Within r²SCAN+U, Cd2FeGeO4 in P1 is found to have a Ge 4p electron count per atom (filled states) of 1.0, a centroid of the occupied Ge 4p PDOS (E$_{VBM}$ = 0) of -6.10 eV, an O 2p electron count per atom (filled states) of 5.2 and a centroid of the occupied O 2p PDOS (E$_{VBM}$ = 0) of -4.58 eV.
TaRhAuZn in P4mm was studied in r2SCAN, where its Ta 5d electron count per atom (filled states) equals 4.0, its occupied Ta 5d band center relative to the Fermi level equals -2.61 eV, its Rh 4d electron count per atom (filled states) equals 8.4, its occupied Rh 4d band center relative to the Fermi level equals -2.93 eV, its Au 5d electron count per atom (filled states) equals 9.6 and its occupied Au 5d band center relative to the Fermi level equals -5.36 eV.
Within r2SCAN, Sr$_2$IrPd$_3$Ga$_4$ in P-4m2 is found to have an Ir 5d electron count per atom (filled states) of 8.2, an occupied Ir 5d band center relative to the Fermi level of -2.56 eV, a Pd 4d electron count per atom (filled states) of 9.3, an occupied Pd 4d band center relative to the Fermi level of -3.51 eV, a Ga 4s electron count per atom (filled states) of 1.3 and an occupied Ga 4s band center relative to the Fermi level of -6.55 eV.
Within r2SCAN, BaPdAu in P-6m2 is found to have a Ba 5p electron count per atom (filled states) of 6.0, an occupied Ba 5p band center relative to the Fermi level of -13.57 eV, a Pd 4d electron count per atom (filled states) of 9.6, an occupied Pd 4d band center relative to the Fermi level of -2.18 eV, an Au 5d electron count per atom (filled states) of 9.8 and an occupied Au 5d band center relative to the Fermi level of -4.38 eV.
NpAsS in P2$_1$/m was studied in r2SCAN, where its Np 6d electron count per atom (filled states) equals 2.1, its Np 5f electron count per atom (filled states) equals 4.2, its occupied Np 5f band center relative to the Fermi level equals -0.77 eV, its As 4s electron count per atom (filled states) equals 1.6, its occupied As 4s band center relative to the Fermi level equals -10.92 eV and its As 4p electron count per atom (filled states) equals 3.3.
Ra2AmB6O12 in R-3 was studied in r2SCAN, where its O 2p electron count per atom (filled states) equals 4.4 and its occupied O 2p band center relative to the Fermi level equals -7.16 eV.
CrFeRh in I4mm was studied in r2SCAN, where its Cr 3d electron count per atom (filled states) equals 5.0, its occupied Cr 3d band center relative to the Fermi level equals -2.31 eV, its Fe 3d electron count per atom (filled states) equals 6.5, its occupied Fe 3d band center relative to the Fermi level equals -3.76 eV, its Rh 4d electron count per atom (filled states) equals 8.4 and its occupied Rh 4d band center relative to the Fermi level equals -2.97 eV.
Ce$_2$RhN$_3$ in Immm was studied in r2SCAN, where its Ce 5d electron count per atom (filled states) equals 1.7, its occupied Ce 5d band center relative to the Fermi level equals -3.43 eV, its Ce 4f electron count per atom (filled states) equals 1.0, its occupied Ce 4f band center relative to the Fermi level equals -1.57 eV, its Rh 4d electron count per atom (filled states) equals 7.6 and its occupied Rh 4d band center relative to the Fermi level equals -3.11 eV.